## Ni₈As₂P (C2/m)
r²SCAN results
stiffness coefficient c46: 7.8 GPa

## Sr₁₁Mg₂Si₁₀ (C2/m)
r²SCAN results
stiffness coefficient c11: 81.4 GPa
stiffness coefficient c12: 22.6 GPa
stiffness coefficient c13: 24.7 GPa
stiffness coefficient c22: 89.5 GPa
stiffness coefficient c23: 22.4 GPa
stiffness coefficient c33: 84.0 GPa